Computed values

gaseous ZnMe2(PMe3), name: dimethyl(trimethylphosphine)zinc
functional: binary-encounter-Bethe (BEB) theory on Hartree-Fock orbitals with an ωB97M-V threshold
remark: not checked against measurements
total electron-impact ionization cross section Q_ion(10 eV): 0.729 Å²
total electron-impact ionization cross section Q_ion(12 eV): 1.53 Å²
total electron-impact ionization cross section Q_ion(15 eV): 3.51 Å²
total electron-impact ionization cross section Q_ion(20 eV): 8.15 Å²
total electron-impact ionization cross section Q_ion(30 eV): 14.9 Å²
total electron-impact ionization cross section Q_ion(50 eV): 20.4 Å²

gaseous TiOI2, name: diiodooxotitanium
functional: binary-encounter-Bethe (BEB) theory on Hartree-Fock orbitals with an ωB97M-V threshold
remark: not checked against measurements; Hartree-Fock's electronic state may differ from DFT's
total electron-impact ionization cross section Q_ion(10 eV): 0.0177 Å²
total electron-impact ionization cross section Q_ion(12 eV): 0.970 Å²
total electron-impact ionization cross section Q_ion(15 eV): 3.49 Å²
total electron-impact ionization cross section Q_ion(20 eV): 7.19 Å²
total electron-impact ionization cross section Q_ion(30 eV): 11.3 Å²
total electron-impact ionization cross section Q_ion(50 eV): 13.9 Å²

gaseous Ga(CF3)2, name: bis(trifluoromethyl)gallium
functional: binary-encounter-Bethe (BEB) theory on Hartree-Fock orbitals with an ωB97M-V threshold
remark: not checked against measurements
total electron-impact ionization cross section Q_ion(10 eV): 0.0674 Å²
total electron-impact ionization cross section Q_ion(12 eV): 0.229 Å²
total electron-impact ionization cross section Q_ion(15 eV): 0.566 Å²
total electron-impact ionization cross section Q_ion(20 eV): 1.45 Å²
total electron-impact ionization cross section Q_ion(30 eV): 4.45 Å²
total electron-impact ionization cross section Q_ion(50 eV): 8.21 Å²

gaseous MoFCl, name: chlorofluoromolybdenum
functional: binary-encounter-Bethe (BEB) theory on Hartree-Fock orbitals with an ωB97M-V threshold
remark: not checked against measurements; Hartree-Fock's electronic state may differ from DFT's
total electron-impact ionization cross section Q_ion(10 eV): 0.0894 Å²
total electron-impact ionization cross section Q_ion(12 eV): 0.328 Å²
total electron-impact ionization cross section Q_ion(15 eV): 1.30 Å²
total electron-impact ionization cross section Q_ion(20 eV): 3.23 Å²
total electron-impact ionization cross section Q_ion(30 eV): 5.86 Å²
total electron-impact ionization cross section Q_ion(50 eV): 8.02 Å²

gaseous FeCl(CO)3, name: tricarbonylchloroiron
functional: binary-encounter-Bethe (BEB) theory on Hartree-Fock orbitals with an ωB97M-V threshold
remark: not checked against measurements; Hartree-Fock's electronic state may differ from DFT's; a ground state's spin is unsure
total electron-impact ionization cross section Q_ion(10 eV): 0.0747 Å²
total electron-impact ionization cross section Q_ion(12 eV): 0.390 Å²
total electron-impact ionization cross section Q_ion(15 eV): 1.44 Å²
total electron-impact ionization cross section Q_ion(20 eV): 3.37 Å²
total electron-impact ionization cross section Q_ion(30 eV): 7.45 Å²
total electron-impact ionization cross section Q_ion(50 eV): 11.6 Å²

gaseous AgH, name: silver monohydride
functional: binary-encounter-Bethe (BEB) theory on Hartree-Fock orbitals with an ωB97M-V threshold
remark: not checked against measurements; Hartree-Fock's electronic state may differ from DFT's
total electron-impact ionization cross section Q_ion(10 eV): 0.146 Å²
total electron-impact ionization cross section Q_ion(12 eV): 0.545 Å²
total electron-impact ionization cross section Q_ion(15 eV): 1.13 Å²
total electron-impact ionization cross section Q_ion(20 eV): 2.42 Å²
total electron-impact ionization cross section Q_ion(30 eV): 4.04 Å²
total electron-impact ionization cross section Q_ion(50 eV): 5.28 Å²

gaseous Htfac, name: trifluoroacetylacetone (enol)
functional: binary-encounter-Bethe (BEB) theory on Hartree-Fock orbitals with an ωB97M-V threshold
remark: not checked against measurements
total electron-impact ionization cross section Q_ion(10 eV): 0.00632 Å²
total electron-impact ionization cross section Q_ion(12 eV): 0.244 Å²
total electron-impact ionization cross section Q_ion(15 eV): 0.757 Å²
total electron-impact ionization cross section Q_ion(20 eV): 2.49 Å²
total electron-impact ionization cross section Q_ion(30 eV): 6.81 Å²
total electron-impact ionization cross section Q_ion(50 eV): 11.7 Å²

gaseous MoBr5, name: molybdenum pentabromide
functional: binary-encounter-Bethe (BEB) theory on Hartree-Fock orbitals with an ωB97M-V threshold
remark: not checked against measurements; its ionization threshold is unsure; Hartree-Fock's electronic state may differ from DFT's
total electron-impact ionization cross section Q_ion(10 eV): 0.0885 Å²
total electron-impact ionization cross section Q_ion(12 eV): 0.827 Å²
total electron-impact ionization cross section Q_ion(15 eV): 3.94 Å²
total electron-impact ionization cross section Q_ion(20 eV): 10.0 Å²
total electron-impact ionization cross section Q_ion(30 eV): 17.1 Å²
total electron-impact ionization cross section Q_ion(50 eV): 22.2 Å²